Computed values

Sm-Cu-Sn compound SmCuSn (P63mc) / r²SCAN / resistivity times mean free path along worst axis: 152 ×10⁻¹⁶ Ω m²
Sc5Ge2Bi2 (Cmce) / r²SCAN / permittivity at 633 nm (ε1): 6.2 / permittivity at 633 nm (ε2): 16
La2RuPN (P4/nmm) / r²SCAN / mean Bader basin volume (La): 23.5 Å³ / mean Bader basin volume (Ru): 15.3 Å³ / mean Bader basin volume (P): 19.1 Å³ / mean Bader basin volume (N): 18.2 Å³
MgTiNi2 (P4/mmm) / r²SCAN / shear modulus: 51.7 GPa / Young's modulus: 135 GPa / Poisson ratio: 0.30 / density: 5.69 g/cm³ / hydrostatic bulk modulus: 113 GPa / universal anisotropy index: 0.58
BaMgBe2(BO3)2F2 (P-3c1) / r²SCAN / electron density of states mass: 0.54 m_e / effective density of conduction states at 300 K: 9.8e+18 per cm³ / distance to the next conduction band: 0.36 eV / hole mass: 3.5 m_e / hole density of states mass: 4.5 m_e / effective density of valence states at 300 K: 2.4e+20 per cm³
cesium calcium manganese iodide (Cs2CaMnI6) (P-3m1) / HSE / sizes of the largest moments within atomic spheres (Mn): 4.63 μB
ordered Ba0.75Ca0.25 (Fm-3m) / r²SCAN / volume: 59.0 Å³/atom
Ca-La-Sn compound CaLa2Sn5 (Cmcm) / r²SCAN / nearest neighbours (Sn–Sn): 3.04 Å / nearest neighbours (Ca–Sn): 3.11 Å / nearest neighbours (La–Sn): 3.32 Å
Ta-Cu-Zn compound TaCuZn (I4mm) / r²SCAN / colour CIELAB (L*): 71 / colour CIELAB (a*): 7 / colour CIELAB (b*): 1 / colour CIELAB (C*): 7
Mg2Co5P3 (Cmc21) / r²SCAN / volume: 11.9 Å³/atom
Ba-Au-In compound BaAu3In4 (P4/mmm) / r²SCAN / plasma frequency: 5.51 eV / rms Fermi velocity: 8.54 ×10⁵ m/s / resistivity times mean free path: 14.4 ×10⁻¹⁶ Ω m² / lowest plasma frequency: 4.30 eV / highest plasma frequency: 6.02 eV / resistivity times mean free path along best axis: 12.0 ×10⁻¹⁶ Ω m²
copper indium silicide (Cu5InSi) (P4/mmm) / r²SCAN / elastic constant (C11): 190 GPa / elastic constant (C12): 81.8 GPa / elastic constant (C13): 109 GPa / elastic constant (C33): 176 GPa / elastic constant (C44): 50.5 GPa / elastic constant (C66): 30.3 GPa
calcium magnesium copper arsenide (Ca2MgCu3As4) (P-4m2) / r²SCAN / reflectance (450 nm): 41 % / reflectance (550 nm): 39 % / reflectance (633 nm): 32 % / reflectance (650 nm): 31 %
tantalum vanadium oxide (TaV2O6) (P1) / r²SCAN+U / mean Bader basin volume (Ta): 10.0 Å³ / mean Bader basin volume (V): 7.6 Å³ / mean Bader basin volume (O): 12.9 Å³
potassium lead copper chloride (KPbCuCl4) (P21/m) / r²SCAN+rVV10 / mean Bader charge (K): 0.87 e / mean Bader charge (Pb): 1.31 e / mean Bader charge (Cu): 0.61 e / mean Bader charge (Cl): -0.70 e
lithium gallium nitride (Li3GaN2) (Ia-3) / r²SCAN / mean Bader basin volume (Li): 2.9 Å³ / mean Bader basin volume (Ga): 10.1 Å³ / mean Bader basin volume (N): 17.9 Å³
Ti-Nb-Bi compound TiNb2Bi (Cmcm) / r²SCAN / log moment slope with log volume: 3.70 / hydrostatic bulk modulus: 110 GPa
Ag-Zn-Al compound AgZnAl4 (C2/m) / r²SCAN / states at the Fermi level: 0.33 per eV per atom
Ti8C4N3 (C2/m) / r²SCAN / nearest neighbours (Ti–C): 2.07 Å / nearest neighbours (Ti–N): 2.12 Å
Zr10Zn3Bi3 (P-62m) / r²SCAN / mean interband ε2 from 800 to 2500 nm: 37
rubidium actinium neptunium telluride (Rb2AcNpTe4) (P2/m) / r²SCAN+rVV10 / electrons per atom (filled shells, Rb 4p): 6.0 / band centre from the valence band top (filled shells, Rb 4p): -11.38 eV / electrons per atom (filled shells, Ac 6d): 1.9 / electrons per atom (filled shells, Ac 5f): 0.4 / band centre from the valence band top (filled shells, Ac 5f): -2.63 eV / electrons per atom (filled shells, Np 6d): 1.9
hafnium titanium cobalt arsenide (Hf3Ti3CoAs2) (P-62m) / r²SCAN / nearest neighbours (Ti–Co): 2.44 Å / nearest neighbours (Ti–As): 2.76 Å / nearest neighbours (Hf–As): 2.77 Å
Au-In-Sn compound AuIn3Sn (C2/m) / r²SCAN / electrons per atom (filled shells, Sn 5s): 1.6 / band centre from the Fermi level (filled shells, Sn 5s): -6.67 eV / electrons per atom (filled shells, Sn 5p): 2.4 / band centre from the Fermi level (filled shells, Sn 5p): -2.99 eV
HfCo2SiB (I4mm) / r²SCAN / unscreened plasma energy of free electrons: 4.54 eV / least unscreened plasma energy over polarisations: 3.79 eV / lowest plasmon: 19.35 eV / plasmonic quality −ε1/ε2 at 633 nm: 0.13 / sunlight absorbed by an opaque piece: 43 % / daylight through a 10 nm film: 28 %